With r²SCAN, we obtain for a Ga atom (bonded to 4 O; 3.02 Å from the defect) at an O vacancy with one H 2.2 Å away (charge -1; as H on metal; the missing O was bonded to 2 Ga and 1 Zn; the metals nearest to the vacant site are Ga at 1.4 Å, Ga at 1.6 Å, Zn at 2.4 Å, Ga at 2.7 Å and Zn at 3.1 Å) in amorphous Ga-Zn oxide (Ga:Zn = 5:1) (remark: not checked against measurements; a learned potential made the glass; metals trap two of the electrons; without the cell's charged background, about 0.2 eV higher per unit of positive charge; with the core hole its sign may differ) a ΔEB(Ga 1s, initial state) with respect to the pristine-film Ga average of -0.07 eV and an initial-state ΔBE(Ga 1s) vs. the same atom without the defect of -0.01 eV.